Computed values

amorphous multicomponent oxide with In, Ga and Zn cations in a mole ratio of 2:3:1, O atom (bonded to 2 In, 1 Ga and 1 Zn; 3.34 Å from the defect) at an O vacancy (charge +2; the missing O was bonded to 1 In, 2 Ga and 1 Zn; nearest metals In at 2.0 Å, Ga at 2.0 Å, Zn at 2.2 Å, Ga at 2.4 Å and Ga at 3.4 Å); DFT (r2SCAN) (remark: not checked against measurements; a learned potential made the glass; includes a lasting rearrangement of the glass; without the cell's charged background, about 0.2 eV higher per unit of positive charge; with the core hole its sign may differ); initial-state O 1s binding-energy shift (relative to its element's mean in the defect-free film): -0.54 eV; initial-state O 1s binding-energy shift (relative to the same atom without the defect): -0.38 eV
Ga-site vacancy close to the interface of SiO2 on the polar GaN faces, 5.9 Å into the GaN from interface 1 (Ga-face (0001) GaN against SiO2), site bonded to 4 N; hybrid DFT (HSE06) (remark: one site in one model; not converged with the cell's size; an unsure charge correction; this method missed its lab check); effective correlation energy U (charge -1): 0.36 eV; effective correlation energy U (charge -2): 0.43 eV
amorphous oxide of Ga and Zn in the atomic ratio 1:1, O atom (bonded to 1 Ga and 2 Zn; 2.89 Å from the defect) at an O vacancy (charge 0; the missing O was bonded to 2 Ga and 1 Zn; nearest metals Ga at 1.5 Å, Ga at 1.6 Å, Zn at 2.3 Å, Zn at 3.3 Å and Ga at 3.6 Å); DFT (r2SCAN) (remark: such values missed their lab check; a learned potential made the glass); quadrupole coupling C_Q of ¹⁷O: 5.88 MHz; field-gradient asymmetry η: 0.52
Al in place of Zr paired with a vacancy of O at the 180° domain wall on (010) in polar orthorhombic (Pca21) ZrO2, with the tetragonal pattern kept and the polar layers in register, charge +1, defect at (0, 0, 0) and (0.25, -0.25, -0.25) of the non-polar parent's cell, 3-fold O site, one defect per 54 Å² of wall; LDA on r²SCAN+rVV10 geometries (remark: not checked against measurements; the wall slides freely from some places; uncorrected for its images' field, which can attract the wall); binding energy to the wall (positive if they attract): 0.158 eV
the reactant complex of the gas-phase ligand exchange Rh(EtCp)(CO)2 + AlH3 → RhH(CO)2 + AlH2(EtCp), singlet; ωB97X-D3(BJ); entropy at 298 K and 1 bar relative to the separated reactants: -156.9 J/(mol K); Rh-Al distance (additional bond between the two reactants): 2.65 Å; Rh-Al Mayer bond order (additional bond between the two reactants): 0.35; total Hirshfeld charge on the first reactant's atoms: 0.40 e
defect-free fcc Cu, T = 0 K, uniaxial strain along the (117) normal, lateral lattice fixed and shear held at zero, smallest cell, slip excluded; DFT (PBEsol) (remark: not checked against measurements); ideal tensile strength (the highest normal stress): 26.4 GPa
wurtzite GaN (P63mc), B on Ga's site next to Ca on Ga's site, charge 0, spin 1/2, about Cs symmetry, nucleus: Ca with 4 N at 2.22 to 2.29 Å, part of the defect, 3.14 Å from the atom with the most spin; hybrid DFT (HSE06) (remark: the isotropic part lacks core polarization); isotropic ⁴³Ca hyperfine coupling a: 0.10 MHz; axial ⁴³Ca hyperfine coupling b (A∥ = a + 2b): -0.20 MHz
a-SiO2 (4.1 OH/nm²), reaction O-H* + O-B(NMe2)2* → (O)2B(NMe2)* + HNMe2 (later ligand exchange; following O-H* + B(NMe2)3 → O-B(NMe2)2* + HNMe2; the grafted B is bonded to one O of the surface), calculated in a cell of 1.45 square nanometers; RPBE//r²SCAN+rVV10 (remark: r2SCAN+rVV10 missed its lab check on barriers; one patch of a glass that a learned potential made); activation barrier: 0.73 eV; reverse barrier (from the adsorbed products): 0.83 eV